clean (100) surface of TiN, inhibitor layer of pinacolborane (bound by HBpin → HBpin*), A = 1.78 nm², θ = 0.6 molecules nm⁻² | r²SCAN+rVV10 (remark: its electronic state is in doubt) | average length of the B–N bonds anchoring the molecules to the surface: 1.54 Å | average length of the O–Ti bonds anchoring the molecules to the surface: 2.16 Å | mean q_B of the largest adsorbed fragment of each molecule: -0.05 e | change in cell dipole moment relative to the uninhibited surface, positive with the positive end outward: 0.19 e Å
amorphous HfO2 surface with 6.7 F atoms per nm², MoCl5 adsorbed, 1.19 nm² supercell | r²SCAN+rVV10 (remark: not checked against measurements; one patch of a glass that a learned potential made; the slab has a lower form) | E_ads of the molecule (negative = bound): -1.77 eV
α-cristobalite SiO2(101) with 4.9 single silanols per nm², reaction Mo(PhEt)2 → Mo(PhEt)* + PhEt (Mo(PhEt)2 = bis(ethylbenzene)molybdenum), 1.63 nm² cell, gas at 10 Pa | transition-state theory on rev-vdW-DF2//r²SCAN+rVV10 (remark: this method missed its lab check on sticking probabilities; a lower path may exist; the products lie above the transition state) | log10 of the rate constant from the adsorbed state in s⁻¹ at 250 °C: -10.6
bare W(110), trimethylaluminium adsorbed on a full inhibitor layer of butanethiol (bound by BuSH → C4H9S* + ½ H2; 6.1 per nm²), less one molecule per cell,, 1.48 nm² cell | rev-vdW-DF2//r²SCAN+rVV10 (remark: not checked against measurements; the reference layer relaxed to a lower form) | E_ads of the molecule (negative = bound): -0.38 eV